RPBE on r2SCAN geometries run on tetragonal Ru2Al3 (I4/mmm), In diffusion via vacancies, on Ru's site, paired with a vacancy of Ru (remark: not checked against measurements; an upper bound; activation energies built on it missed their lab check) finished: Em in the (001) plane = 3.08 eV, upper limit on the migration energy for diffusion in all three dimensions = 5.95 eV, E_saddle,max (solute hops) − E_min (solute–vacancy pair) = 2.09 eV
optB86b-vdW on r2SCAN geometries run on hexagonal HfB2 (P6/mmm), diffusion of interstitial Zn (remark: not checked against measurements; a lower path may be missing) finished: activation energy for migration in the [001] direction = 3.40 eV, upper limit on the migration energy for diffusion in all three dimensions = 3.46 eV, Em for the direct interstitial mechanism, solute never residing on a host site = 0.24 eV
r²SCAN run on hexagonal MoP (P-6m2), Cd diffusion via vacancies, on Mo's site, paired with a vacancy of Mo (remark: not checked against measurements; a structure wasn't relaxed in its final electronic state; a saddle isn't fully relaxed; activation energies built on it missed their lab check) finished: Em in the (001) plane = 3.90 eV, upper limit on the migration energy for diffusion in all three dimensions = 5.54 eV, E_saddle,max (solute hops) − E_min (solute–vacancy pair) = 0.57 eV
r²SCAN run on hexagonal Pd2Si (P-62m), diffusion of interstitial Fe (remark: not checked against measurements; the whole cell distorts, so it may depend on the cell's size) finished: migration energy for three-dimensional diffusion = 2.08 eV, solution energy at the highest saddle point, relative to bulk Fe = 2.81 eV
optB86b-vdW on r2SCAN geometries run on hexagonal TaN (P-62m), vanadium diffusion via vacancies, on Ta's site, paired with a vacancy of Ta (remark: not checked against measurements; activation energies built on it missed their lab check) finished: Em in the (001) plane = 3.88 eV, upper limit on the migration energy for diffusion in all three dimensions = 4.58 eV, E_saddle,max (solute hops) − E_min (solute–vacancy pair) = 2.79 eV
r²SCAN run on cubic NiSi2 (Fm-3m), diffusion of interstitial Mn (remark: not checked against measurements) finished: migration energy for three-dimensional diffusion = 3.68 eV, solution energy at the highest saddle point, relative to bulk Mn = 4.09 eV
GGA-PBEsol run on diffusion of the O vacancy along the (01-12) twin boundary in corundum Al2O3, charge 0 (remark: the same calculation in r2SCAN missed its lab check; not relaxed in its magnetic state) finished: energy barrier to migration along [01-1-1] = 3.22 eV, excess migration barrier over bulk for the easiest direction = -0.94 eV, migration barrier in the easiest direction minus the bulk's, plus the segregation energy = -1.06 eV
r²SCAN run on wurtzite ZnO, Zn-vacancy-assisted migration of Zn-site Sc, path: the lowest for long-range travel within one plane, charge -1 (remark: not checked against measurements) finished: diffusion energy barrier = 1.22 eV
PBEsol on r2SCAN geometries run on cubic IrAl (Pm-3m), Ni diffusion via vacancies, on Al's site, paired with a vacancy of Al (remark: not checked against measurements; activation energies built on it missed their lab check) finished: migration energy for three-dimensional diffusion = 2.85 eV, E_saddle,max (solute hops) − E_min (solute–vacancy pair) = 2.85 eV
r²SCAN run on diffusion of the pair of substitutional Ag and a vacancy on Al sites in bulk Al3Sc (remark: this method missed its lab check) finished: energy barrier for migration = 1.11 eV
RPBE on r2SCAN geometries run on cubic RhAl (Pm-3m), Mo diffusion via vacancies, on Al's site, paired with a vacancy of Al (remark: not checked against measurements; activation energies built on it missed their lab check) finished: migration energy for three-dimensional diffusion = 2.79 eV, E_saddle,max (solute hops) − E_min (solute–vacancy pair) = 2.79 eV
GGA-PBEsol run on wurtzite BeO (P6_3mc), diffusion of interstitial Cr, path: the lowest for long-range travel, charge 0 (remark: not checked against measurements) finished: diffusion energy barrier = 1.44 eV, migration volume (positive if pressure raises the barrier) = 2.1 Å^3
r²SCAN run on diffusion of the interstitial O along the (131) twin boundary in C54 TiSi2, with a the shortest axis and c the longest (remark: not checked against measurements) finished: energy barrier to migration along [10-1] = 1.46 eV, in-plane diffusion barrier normal to [10-1] = 1.48 eV, excess migration barrier over bulk for the easiest direction = 1.00 eV, migration barrier in the easiest direction minus the bulk's, plus the segregation energy = -0.13 eV
GGA-PBEsol run on diffusion of the Al self-interstitial along the coincidence interface of NiAl(110) with O-terminated α-quartz SiO2(0001), matched at 15:8 surface cells, rotated by 30°, SiO2 strained by 2.9% and 0.8% (remark: the same calculation in r2SCAN missed its lab check; an idealized interface) finished: energy barrier to migration along [001] = 1.49 eV, energy barrier to migration along [1-10] = 1.88 eV
PBEsol on r2SCAN geometries run on hexagonal NbB2 (P6/mmm), diffusion of interstitial Al (remark: not checked against measurements) finished: Em in the (001) plane = 3.45 eV, upper limit on the migration energy for diffusion in all three dimensions = 3.75 eV, solution energy at the highest saddle point, relative to bulk Al = 11.66 eV, energy of the true interstitial relative to the lowest-energy configuration, in which it occupies a host site = 3.53 eV, Em for the direct interstitial mechanism, solute never residing on a host site = -0.08 eV
optB86b-vdW on r2SCAN geometries run on cubic TiC (Fm-3m), Pd diffusion via vacancies, on C's site, paired with a vacancy of C (remark: not checked against measurements; activation energies built on it missed their lab check) finished: migration energy for three-dimensional diffusion = 2.73 eV, E_saddle,max (solute hops) − E_min (solute–vacancy pair) = 0.91 eV
r²SCAN run on orthorhombic IrSi (Pnma), K diffusion via vacancies, on Si's site, paired with a vacancy of Si, axes b < a < c (remark: not checked against measurements; the whole cell distorts, so it may depend on the cell's size; an upper bound; activation energies built on it missed their lab check) finished: activation energy for migration in the [010] direction = 2.62 eV, upper limit on the migration energy for diffusion in all three dimensions = 3.29 eV, E_saddle,max (solute hops) − E_min (solute–vacancy pair) = 1.20 eV
r²SCAN run on cubic ScAl (Pm-3m), Os diffusion via vacancies, on Al's site, paired with a vacancy of Al (remark: not checked against measurements; activation energies built on it missed their lab check) finished: migration energy for three-dimensional diffusion = 3.02 eV, E_saddle,max (solute hops) − E_min (solute–vacancy pair) = 3.02 eV
RPBE on r2SCAN geometries run on cubic Ag (Fm-3m), Na diffusion via vacancies, on Ag's site, paired with a vacancy of Ag (remark: not checked against measurements) finished: migration energy for three-dimensional diffusion = 0.51 eV, E_saddle,max (solute hops) − E_min (solute–vacancy pair) = 0.19 eV, solute–vacancy binding enthalpy at 0 K (positive when the pair is bound) = 0.09 eV
RPBE on r2SCAN geometries run on hexagonal NbSi2 (P6_222), W diffusion via vacancies, on Nb's site, paired with a vacancy of Nb (remark: not checked against measurements; activation energies built on it missed their lab check) finished: migration energy for three-dimensional diffusion = 5.14 eV, E_saddle,max (solute hops) − E_min (solute–vacancy pair) = 5.14 eV
optB86b-vdW on r2SCAN geometries run on tetragonal IrO2 (P4_2/mnm), diffusion of interstitial Sb (remark: not checked against measurements; a structure wasn't relaxed in its final electronic state) finished: activation energy for migration in the [001] direction = 0.57 eV, migration energy for three-dimensional diffusion = 1.89 eV, solution energy at the highest saddle point, relative to bulk Sb = 5.72 eV, energy of the true interstitial relative to the lowest-energy configuration, in which it occupies a host site = 0.37 eV, Em for the direct interstitial mechanism, solute never residing on a host site = 0.21 eV
GGA-PBEsol run on diffusion of the pair of substitutional P and a vacancy on Ni sites along the Σ9 (221)[1-10] symmetric tilt grain boundary in CsCl-type NiAl (remark: not checked against measurements; a path might leave an antisite behind; a lower path may exist) finished: energy barrier to migration along [11-4] = 2.71 eV, excess migration barrier over bulk for the easiest direction = 0.17 eV, migration barrier in the easiest direction minus the bulk's, plus the segregation energy = -1.61 eV
r²SCAN run on RuAl (Pm-3m), Os migration by the vacancy mechanism, on Ru's site, paired with a vacancy of Ru (remark: not checked against measurements; activation energies built on it missed their lab check) finished: migration energy for three-dimensional diffusion = 2.48 eV, E_saddle,max (solute hops) − E_min (solute–vacancy pair) = 2.48 eV
optB86b-vdW on r2SCAN geometries run on hexagonal NbN (P-6m2), Rh diffusion via vacancies, on Nb's site, paired with a vacancy of Nb (remark: not checked against measurements; activation energies built on it missed their lab check) finished: Em in the (001) plane = 2.99 eV, upper limit on the migration energy for diffusion in all three dimensions = 3.65 eV, E_saddle,max (solute hops) − E_min (solute–vacancy pair) = 2.75 eV